Calculated properties

| Formula | Symmetry | Case | Method | Remark | Energy of formation [eV] |
|---|---|---|---|---|---|
| Sr4Zn | I4/mmm | neutral O interstitial, 25-atom cell, Zn-rich | r²SCAN+rVV10 | - | -5.51 |
| LaZnF5 | C2/c | Zn_i⁰, 28 atoms per supercell, pure elements as reference | DFT-r2SCAN | - | 1.83 |
| KCrC4H4O10 | C2/m | F_i⁰, 40 atoms per supercell, pure elements as reference | DFT-r2SCAN | - | -1.01 |
| MgGa3 | Pm-3m | Ga_i⁰, gallium-rich, 32 atoms/cell | r²SCAN-L | doubtful: it includes the strain energy of another functional's geometry | 0.86 |